Q: What does transition-state theory on optB88-vdW//r²SCAN+rVV10 give for the reaction [C10H22Si]H* + RuO4 → [C10H22Si]ORuO2(OH)* at a full inhibitor layer of (dimethylamino)dimethyl(octyl)silane (bound by SiMe2(nOct)(NMe2) + H* → SiC10H23* + C2H7N; 2.8 per nm²), less one molecule per cell, on a-SiO2 with a surface OH coverage of 4.1 per nm² (A = 1.45 nm², P = 10 Pa) (remark: not checked against measurements; one patch of a glass that a learned potential made; the reference layer relaxed to a lower form; the slab has a lower form; with estimated vibrations)?
A: The Arrhenius activation energy of the reaction from the adsorbed state (250 °C) is 0.93 eV, the log10 of the rate constant of the reaction from the adsorbed state in s⁻¹ (250 °C) is 3.6, the log10 of the reverse rate constant in s⁻¹ (250 °C) is 0.3 and the log10 of the reaction probability per collision (250 °C) is -7.9.

Task: estimate the transition-state theory on HSE06-D3(BJ)//r²SCAN+rVV10 result for the reaction Ru(tmm)(CO)3 → RuC7H6O3* (in which the surface's O-H bond parts; Ru(tmm)(CO)3 = tricarbonyl(trimethylenemethane)ruthenium) at a full inhibitor layer of (dimethylamino)trimethylsilane (bound by SiMe3(NMe2) + H* → SiC3H9* + C2H7N; 3.1 per nm²), less one molecule per cell, on hydroxylated monoclinic HfO2(-111) surface with 2.3 terminal and 2.3 bridging OH groups per nm² (A = 1.31 nm², P = 10 Pa) (remark: not checked against measurements; the reference layer relaxed to a lower form; with estimated vibrations).
Answer: Arrhenius activation energy of the reaction from the adsorbed state (250 °C) 0.98 eV, log10 of the rate constant of the reaction from the adsorbed state in s⁻¹ (250 °C) 3.6, log10 of the reverse rate constant in s⁻¹ (250 °C) 4.0 and log10 of the forward rate per site in s⁻¹, ignoring the reverse reaction (250 °C) -6.1

Q: What does transition-state theory on rev-vdW-DF2//r²SCAN+rVV10 give for the reaction Ru(EtCp)(NC4H4) → C11H12NRu* + H* (by C-H scission, on the surface's metal atoms; Ru(EtCp)(NC4H4) = (ethylcyclopentadienyl)(pyrrolyl)ruthenium) at a full inhibitor layer of bis(dimethylamino)dimethylsilane (bound by SiMe2(NMe2)2 → SiC4H12N* + C2H6N*; 1.1 per nm²) on pristine (100) surface of TiN (A = 1.78 nm², P = 10 Pa) (remark: not checked against measurements; an unconfirmed saddle; its electronic state is in doubt; with estimated vibrations)?
A: The Arrhenius activation energy of the reaction from the adsorbed state (250 °C) is 1.68 eV and the log10 of the rate constant of the reaction from the adsorbed state in s⁻¹ (250 °C) is -3.1.